Formula  Space group  Case  Functional  Remark  Result
Au2IrMg3  P4/mmm, no. 123  (110) facet, 8.8 Å slab  HSE03  doubtful: it includes the strain energy of another functional's geometry  E_surf 1.25 J m⁻²
VGe2  P6222  -  r²SCAN  -  theoretical bandgap 0.00 eV
HfS8SnV2  Pm, no. 6  sheet, thickness of 2 layers  HSE06+D3(BJ)  -  magnetization M 0.17 μB per atom
Au2BaSe4Si  I222, no. 23  -  PET-OMAD-S (machine-learned potential)  without LO-TO splitting  top zone-centre optical mode 398 cm-1
C2GaSiTi4  P-6m2, no. 187  cadmium atom occupying a gallium lattice site (Cd_Ga), site fraction 1/4  PET-MAD-S 1.6 (machine-learned potential)  -  substitution energy E_sub 1.13 eV
5H-AlCaSi  -  tin atom occupying a silicon lattice site (Sn_Si) (site 3 of 3), site fraction 1/20  GGA-PBEsol  -  substitution energy E_sub 0.19 eV
HfN5Zr5  C2/m, no. 12  -  BEEF-vdW  -  D(E) averaged from about 0.4 eV below to about 0.4 eV above EF 0.386 states/eV per atom
Cu3Ga4GeLa2  P-4m2, no. 115  neutral germanium-on-copper antisite (Ge_Cu) (4-fold site), 40 atoms/cell  HSE06  -  D(E) averaged from about 0.4 eV below to about 0.4 eV above EF 0.294 states/eV per atom
BaF6Re  R-3m, no. 166  (11-20) facet, 3.7 Å slab  r²SCAN  -  highest spin moment of any atom 1.769 μ_B
GaIn3N6Sc2  Cm, no. 8  -  r²SCAN  -  theoretical maximum bandgap in the neighbourhood of the Fermi energy 1.535 eV; theoretical energy of the lowest unoccupied state relative to the highest occupied state 1.535 eV
Ge3SSeSnTe2  Pm, no. 6  -  PET-OMat-S (machine-learned potential)  -  Hill shear modulus 17.32 GPa; VRH Young's modulus 39.21 GPa; largest normal-mode wavenumber at the simulation cell's Brillouin-zone center 253.1 cm-1; ΔE_mix vs. R3m SnGe3Se2Te2 and R3m SnGe3S2Te2 1.014 meV/atom; Poisson's ratio νH in the Hill approximation 0.132; longitudinal acoustic velocity (polycrystalline average) 2.787 km/s
Ag5F6  C2/m, no. 12  (010) facet, 4.9 Å slab  HISS  doubtful: it includes the strain energy of another functional's geometry  E_surf 0.50 J m⁻²
Cd2O4Zr  P4322, no. 95  -  r²SCAN  doubtful  hole effective mass (harmonic mean over directions) 1.666 mₑ
Al2C3Hf2Ti3  R-3m, no. 166  neutral aluminum-on-titanium antisite (Al_Ti) (6-fold site), supercell size: 40 atoms, reference: pure elements  vdW-DF2  doubtful: it includes the strain energy of another functional's geometry  formation enthalpy 2.67 eV
FLiO4SiSr2  P21/m, no. 11  tin atom occupying a silicon lattice site (Sn_Si), site fraction 1/4  HSE06  doubtful: it includes the strain energy of another functional's geometry  substitution energy E_sub 6.45 eV
CoFe2  P-6m2, no. 187  (11-20) facet, 3.6 Å slab  HSEsol  -  theoretical bandgap 0.00 eV